TlCdPuCl6 (P-31c) by r2SCAN+rVV10 shifted to the HSE06 gap → n(0) 1.73, optical permittivity ε_opt 2.99, refractive index at 589 nm 1.75, birefringence Δn at long wavelengths 0.024, birefringence at a wavelength of 589 nm 0.026, Abbe coefficient 44
SrRu2Al10 (Cmcm) by DFT-r2SCAN → electronic DOS at the Fermi energy 0.33 per eV per atom